AgCuAl3 (I4mm, #107); MACE-MPA-0 (machine-learned potential); lowest optical phonon frequency at Γ (imaginary shown as negative) 39.14 1/cm
ScNi4Ga (Cmmm, #65); PBEsol+DMFT; maximum long-time d-shell magnetic moment in the paramagnetic phase 0.079 μB; largest equal-time local magnetic moment of any d shell 1.009 μB; quasiparticle mass renormalization 1.351